The (100) facet of potassium neodymium copper sulfide KNd2CuS4 [Cmcm] (KNd2CuS4-terminated, with KNd2CuS4 beneath, from the bulk band edges) was studied in hybrid DFT (HSE06) (remark: 4f levels left out), where its EA equals 3.22 eV.

Within r²SCAN+rVV10, the (001) surface of Ag3Hg2In3Te8 [P-4] (ending in half a plane of Hg over 2 Te, from the bulk band edges) is found to have an EA of 4.63 eV.

The (132) facet of magnesium cadmium selenide MgCd2Se3 [Imm2] (MgCd2Se3-terminated, with MgCd2Se3 beneath, from the bulk band edges) was studied in hybrid DFT (HSE06), where its EA equals 4.31 eV.

The (10-1) facet of CaCo3P4O14 [P21/c] (terminated by half a plane of O, with Co, O (out of PO), O, P (out of PO), half a plane of O and O beneath, from the bulk band edges) was studied in r²SCAN+U, where its EA equals 3.57 eV.

Within hybrid DFT (HSE06), the (100) facet of chiolite (Al3Na5F14) (terminated by 2 Na, with half a plane of F and 2 F beneath, from the bulk band edges) is found to have an EA of -0.71 eV.

The (10-12) surface of SrCaCu2As2 [P-3m1] (ending in As over Cu, from the bulk band edges) was studied in hybrid DFT (HSE06), where its EA equals 2.74 eV.

The (010) facet of yttrium molybdenum oxide Y2Mo4O15 [P21/c] (O-terminated, with O, O, Mo, O and O beneath, from the bulk band edges) was studied in DFT (r2SCAN), where its EA equals 5.22 eV.

The (001) facet of H3OCdCl3 [Pnma] (H2Cl-terminated, with O beneath, from the bulk band edges) was studied in r²SCAN+rVV10, where its EA equals 3.36 eV.

The (100) facet of hafnium vanadium oxide HfVO4 [I41md] (O-terminated, with O and Hf2V2O4 beneath, from the bulk band edges) was studied in r²SCAN+U, where its EA equals 5.05 eV.

Within hybrid DFT (HSE06), the (1-10) facet of BaCaO4 [P-1] (O-terminated, with BaCaO2 beneath, from the bulk band edges) is found to have an EA of 0.05 eV.

Within r²SCAN+U, the (100) facet of magnesium iron aluminum oxide MgFeAlO4 [P4122] (terminated by half a plane of Fe, with 2 O beneath, from the bulk band edges) is found to have an EA of 3.53 eV.

The (010) facet of GaCuTeS [Cc] (Ga-terminated, with TeS beneath, from the bulk band edges) was studied in hybrid DFT (HSE06), where its EA equals 3.84 eV.

Within hybrid DFT (HSE06), the (110) surface of Ca5Sb2As2 [Cmce] (ending in half a plane of Ca over Ca and Sb, from the bulk band edges) is found to have an EA of 2.85 eV.

Within hybrid DFT (HSE06), the (101) facet of LaSeCl [Pnma] (Cl-terminated, with La beneath, from the bulk band edges) is found to have an EA of 3.94 eV.

The (001) facet of clinopyroxene MnGeO3 (O-terminated, with O and O beneath, from the bulk band edges) was studied in hybrid DFT (HSE06), where its EA equals 3.85 eV.

Within hybrid DFT (HSE06), the (0001) surface of Ba2Mg12Sn7 [P-3] (ending in BaMg6Sn3 over Sn, from the bulk band edges) is found to have an EA of 3.38 eV.

Within DFT (r2SCAN), the (100) facet of rubidium zirconium molybdenum oxide Rb2ZrMo3O12 [C2/c] (O-terminated, with O and Rb beneath, from the bulk band edges) is found to have an EA of 3.35 eV.

Within DFT (r2SCAN), the (10-11) facet of lanthanum indium oxide LaInO3 [P63/mmc] (terminated by half a plane of La, with 2 O beneath, from the bulk band edges) is found to have an EA of 2.22 eV.

Within r²SCAN+rVV10, the (201) facet of As2TeSe2 [C2/m] (Se-terminated, with Se and AsTe beneath, from the bulk band edges) is found to have an EA of 4.51 eV.

The (110) facet of pyrite-type GeN2 (N-terminated, with Ge2N2 beneath, from the bulk band edges) was studied in hybrid DFT (HSE06), where its EA equals 2.53 eV.

Within hybrid DFT (HSE06), the (111) facet of Heusler SnTiRu2 (terminated by half a plane of Ti, with Ru beneath, from the bulk band edges) is found to have an EA of 2.26 eV.

Within r²SCAN+U, the (001) facet of double perovskite Sc2MnNiO6 (terminated by half a plane of Sc2O2, with O beneath, from the bulk band edges) is found to have an EA of 2.83 eV.

Within hybrid DFT (HSE06), the (311) facet of LaOS [Cmce] (O2S-terminated, with La4S2 beneath, from the bulk band edges) is found to have an EA of 2.26 eV.

Within hybrid DFT (HSE06), the (010) facet of terbium indium sulfide Tb3InS6 [Pnnm] (terminated by half a plane of In, with S beneath, from the bulk band edges) (remark: 4f levels left out) is found to have an EA of 4.95 eV.